When Mn on Hf's site in monoclinic HfO2 (space group P21/c) (charge +2, spin 5/2, about C1 symmetry, nucleus: O with 1 Mn at 2.01 Å and 3 Hf at 2.21 to 2.58 Å, 2.01 Å from the atom with the most spin) is calculated with DD-PBE0 on HSE06 geometries, the ¹⁷O A_iso is -3.23 MHz, the uniaxial hyperfine constant b of the oxygen-17 nucleus (A∥ = a + 2b) is -3.54 MHz, the ¹⁷O nuclear quadrupole coupling e²Qq/h is -2.98 MHz and the net spin within the atom's Voronoi cell is 0.095 electrons.
When the reaction O-Hf(OiPr)3* + H2O → O-Hf(OH)(OiPr)2* + iPrOH (co-reactant's ligand exchange; following O-H* + Hf(OiPr)4 → O-Hf(OiPr)3* + iPrOH; the grafted Hf is bonded to one O and one OH of the surface) on α-cristobalite SiO2(101) with 4.9 single silanols per nm² (1.63 nm² cell) is calculated with rev-vdW-DF2//r2SCAN+rVV10 (remark: r2SCAN+rVV10 missed its lab check on barriers; the reference surface relaxed to a lower form), the energy barrier measured from the adsorbed state is 0.41 eV, the ΔETS with reactants at infinite separation as reference is -0.36 eV, the reverse reaction barrier relative to the adsorbed product state is 0.24 eV and the maximum uphill energy along the full pathway through desorption, from any state to any later one is 0.93 eV.
We ran optB88-vdW//rev-vdW-DF2 on Ni(CH2CHCH) on the Si-terminated (111) surface of NiSi2 (remark: the same calculation in rev-vdW-DF2 missed its lab check) and found that its formation energy (reference species: Ni(s), CH4(g), H2(g)) is 2.82 eV.
We ran RPA+rSE@PBEsol//r2SCAN+rVV10 on GaMe3 adsorbed on Si(100)-(2×1), with one H on each dimer atom (coverage 0.85 per nm², intact) (remark: not checked against measurements; at best metastable, as a reacted form is lower in r2SCAN+rVV10) and found that its Ead (negative values indicate attraction to the surface) is -0.48 eV.
When H3PO4-induced splitting of Si(OH)3-NHCH3 (SiCN model cluster) at its Si–N bond under aqueous conditions (3 further explicit waters, etchant at 1 mol/L, associative path) is calculated with ωB97M-V/SMD//B3LYP-D4 (remark: this method missed its lab check), the Gibbs free energy of the reactant complex relative to the separated reactants at 25 °C is -17.5 kJ/mol, the ΔG_TS1 relative to the sum of the isolated reactants (Si–O bond making, T = 25 °C) is -5.4 kJ/mol, the ΔG(INT) vs. separated reactants (adduct, 25 °C) is -39.2 kJ/mol, the relative Gibbs energy of TS2 (Si-N cleavage and H transfer, 25 °C, separated reactants = 0) is -9.8 kJ/mol and the relative free energy of the product complex (PC) at 25 °C, with the sum of the isolated reactants set to zero is -80.6 kJ/mol.
We ran PBE0-D3(BJ)//ωB97X-D3(BJ) on the gas-phase dissociative electron attachment e⁻ + Si2HCl5 → Si(SiCl3)Cl2 + H⁻ (parent molecule: pentachlorodisilane) (remark: not checked against measurements) and found that its 0 K thermochemical limit for the reaction is 2.94 eV.
We ran transition-state theory with Eckart tunneling on PBE0-D3(BJ)//ωB97X-D3(BJ) on the reaction of RhH(CO)4 with HI to form RhI(CO)4 and H2 in the gas phase (remark: the same calculation in ωB97M-V missed its lab check on rates) and found that its log10(k∞/cm³ molecule⁻¹ s⁻¹) at 100 °C is -26.9, its log10(k∞/cm³ molecule⁻¹ s⁻¹) at 200 °C is -23.9, its log10(k∞/cm³ molecule⁻¹ s⁻¹) at 300 °C is -21.9 and its log10(k∞/cm³ molecule⁻¹ s⁻¹) at 400 °C is -20.5.
We ran RPBE on rev-vdW-DF2 geometries on one Ru atom on free-standing monolayer 1H-NbS2 with one S vacancy in the upper face (remark: not checked against measurements; a trap on the path costs more to leave; from below, a trap on the path costs more to leave) and found that its ΔE‡ for downward passage through the sheet, relative to the landing site on the upper face is 1.77 eV and its Ea for penetration of the sheet from below, from the landing site is 1.53 eV.
When manganese-doped tetragonal HfO2 (space group P42/nmc) with Mn on 6.25% of its cation sites and compensating vacancies on 3.12% of its O sites (stress-free, one quasi-random Hf30Mn2O62 cell) is calculated with r2SCAN+rVV10 (remark: the tetragonal cell is distorted, and is tetragonal only on average), the effective coordination number around Mn is 5.5, the average bond distance of Mn to its bonded neighbors is 2.168 Å, the effective coordination number around Hf is 6.7, the average bond distance of Hf to its bonded neighbors is 2.131 Å, the effective coordination number around O is 3.4 and the average bond distance of O to its bonded neighbors is 2.135 Å.
When CH3C(CH3)OH* → CH3C(CH3)O* + H* on Mo(110) is calculated with r2SCAN+rVV10//rev-vdW-DF2 (remark: the same calculation in rev-vdW-DF2 missed its lab check), the Ea from the adsorbed reactant is 0.59 eV.
When the CH2CHCHCH2/Rh(111) adsorption system is calculated with optB88-vdW//rev-vdW-DF2 (remark: the same calculation in rev-vdW-DF2 missed its lab check on binding energies), the Gibbs adsorption energy within the harmonic approximation at 200 °C and 10 Pa is -0.86 eV, the Gibbs adsorption energy within the harmonic approximation at 300 °C and 10 Pa is -0.58 eV and the Gibbs adsorption energy within the harmonic approximation at 400 °C and 10 Pa is -0.31 eV.
We ran r2SCAN meta-GGA on an O atom (bonded to 2 In and 1 Ga at 1.85 to 2.19 Å) (the higher in coupling of 2 such) in InGaZnO4 with an amorphous structure (defect-free, quenched sample 1) (remark: such values missed their lab check; a learned potential made the glass) and found that its ¹⁷O C_Q is 5.10 MHz and its electric field gradient asymmetry parameter is 0.28.